Simulation summary

- ClHNiO (space group P6_3mc, hexagonal): HSE06 magnetization M 0.50 μB per atom
- Y2Au2Pb (space group P42/mnm), Sb substituting for Pb, 1 in 8: PBEsol ΔE_sub -0.37 eV
- intermetallic ScTiPd6 (space group P4/mmm, tetragonal): rev-vdW-DF2 (remark: doubtful) density of states N(E) averaged over approximately EF ± 0.4 eV 0.589 states/eV per atom
- magnesium lanthanum indium silicide (Mg2LaInSi) (space group I4mm, tetragonal), substitutional Pb on the Mg site, site fraction 1/10: r2SCAN lattice parameter a 4.445 Å, c-axis lattice parameter 12.31 Å, ⟨dNN⟩ (dopant site, 8-fold coordination) 3.071 Å, ΔV_atom/V_atom 1.770 %
- intermetallic HfTi3Ga2 (space group Pmc2_1, orthorhombic), neutral Ti self-interstitial, 24-site supercell, all Δμ = 0 relative to the elemental phases: PET-OMAD-S (machine-learned potential) defect formation energy 2.26 eV
- Sc5ZrN6 (space group C2/m), (010) surface, 9.5 Å film: r2SCAN γ_surf 2.88 J/m2
- NpAs2 (neptunium diarsenide) (space group P4/nmm, tetragonal), neutral vacancy on the As sublattice (5-fold site), 24 atoms per supercell: r2SCAN density of states N(E) averaged over approximately EF ± 0.4 eV 0.659 states/eV per atom, spin polarisation of the electronic states near the Fermi level 52.51 %, total magnetization of the cell 25.2 μB, highest spin magnetic moment among all atomic sites 3.301 μB
- intermetallic Ta4FeCo (space group I422, tetragonal): vdW-DF2 calculated VBM–CBM gap 0.00 eV
- Mg3O2S3SeTe2Zn5 (space group Pmm2, orthorhombic): MS0 density of states N(E) averaged over approximately EF ± 0.4 eV 0.069 states/eV per atom
- Hf3Se5Sn2Te5 (space group P1, triclinic), neutral Te self-interstitial, 30 atoms per supercell: r2SCAN+D3(BJ) density of states N(E) averaged over approximately EF ± 0.4 eV 0.261 states/eV per atom
- wolframite-type magnesium tungstate (space group P2/c, monoclinic), substitutional Mn on the W site, site fraction 1/4: r2SCAN lattice parameter a 4.665 Å, length of lattice vector b 5.636 Å, c-axis lattice parameter 4.873 Å, ⟨dNN⟩ (dopant site, 6-fold coordination) 1.855 Å, ΔV_atom/V_atom -2.304 %
- GeMg4O8Sn (space group Cm, monoclinic): rigid-ion Morse (force field) (remark: doubtful: the cell and its end members may not have kept one structure) mixing energy relative to Mg2GeO4 and Mg2SnO4 in the Cmc21 structure 8.091 meV atom⁻¹
- MoN (molybdenum mononitride) (space group P6_3/mmc, hexagonal), substitutional Fe on the Mo site (site 2 of 2), site fraction 1/16: vdW-DF2 density of states N(E) averaged over approximately EF ± 0.4 eV 0.417 states/eV per atom, spin polarisation of the electronic states near the Fermi level 0.63 %, total magnetization of the cell 3.751 μB, highest spin magnetic moment among all atomic sites 3.035 μB
- MoReS3Se (space group P2/m, monoclinic), nanosheet, 1L nanosheet: r2SCAN (remark: doubtful: it includes the strain energy of another functional's geometry) ΔHf -0.62 eV per atom
- intermetallic MoNiAu2 (space group P4mm, tetragonal), (1 1 0) surface plane, 7.8 Å thick film: r2SCAN+rVV10 γ_surf 2.00 J/m2
- Na5Cl4Br (space group C2/m), (010) surface, 8.0 Å film: HSE06 EA 1.73 eV
- HfSe3Te3Zr2 (space group Cm, monoclinic), nanosheet, 2-layer slab: r2SCAN+D3(BJ) density of states N(E) averaged over approximately EF ± 0.2 eV 0.157 states/eV per atom
- Zr2In9 (space group P-3): r2SCAN lattice parameter a 6.221 Å, c-axis lattice parameter 7.933 Å
- V-phase AlSc2Si2, substitutional Cd on the Al site, site fraction 1/6: PBEsol density of states N(E) averaged over approximately EF ± 0.4 eV 0.363 states/eV per atom
- CrI3 (chromium triiodide), substitutional Ti on the Cr site in a sheet, site fraction 1/8: PBEsol IP 4.73 eV
- BaO8P2Sc (space group P-3m1, trigonal), neutral Li at an interstitial site, 36-site supercell, all Δμ = 0 relative to the elemental phases: r2SCAN+SOC defect formation energy -4.77 eV
- Be2STe3Zn2 (space group P-4m2, tetragonal), substitutional In on the Be site, site fraction 1/8: HSE06 (remark: doubtful: it includes the strain energy of another functional's geometry) ΔE_sub 1.22 eV
- intermetallic Nb3W2Mo2 (space group R-3m, rhombohedral), (10-11) surface plane, 11.5 Å thick film: r2SCAN γ_surf 3.40 J/m2
- intermetallic V3Rh5 (space group Amm2, orthorhombic): r2SCAN+rVV10 cell volume per atom 13.3 Å³/atom
- Y4AgAl3 (space group P4/mmm): PET-MAD-S 1.6 (machine-learned potential) C44 51.22 GPa, VRH Poisson's ratio 0.261, longitudinal wave speed cL in a polycrystal 4.751 km/s, polycrystalline transverse sound velocity 2.700 km/s, ΘD (elastic) 311.6 K
- intermetallic BaIrPtGa2 (space group P4/nmm, tetragonal), (1 0 0) surface plane, 8.7 Å thick film: r2SCAN work function Φ 3.43 eV
- lithium cadmium iodide (LiCdI3) (space group C2/m, monoclinic), nanosheet, 2-layer slab: PET-MAD-S 1.6+D3(BJ) (machine-learned potential) energy of cleavage 0.21 J/m2
- barium lanthanum palladium arsenide (BaLaPd2As2) (space group P-3m1, trigonal): TPSS density of states N(E) averaged over approximately EF ± 0.4 eV 0.344 states/eV per atom
- intermetallic SrPdAg4 (space group P-6m2, hexagonal), neutral Ag on the Pd site, 36 atoms per supercell: r2SCAN density of states N(E) averaged over approximately EF ± 0.4 eV 0.319 states/eV per atom
- C2SiTi4 (space group Cmcm, orthorhombic): LDA calculated VBM–CBM gap 0.00 eV
- intermetallic Mg6Rh2Pd (space group P-3m1, trigonal): optB88-vdW density of states N(E) averaged over approximately EF ± 0.4 eV 0.350 states/eV per atom
- AsLiO4Rb2 (space group P2_1, monoclinic), substitutional Cs on the Rb site (7-fold site), site fraction 1/8: r2SCAN+D4 (remark: doubtful: it includes the strain energy of another functional's geometry) ΔE_sub 0.05 eV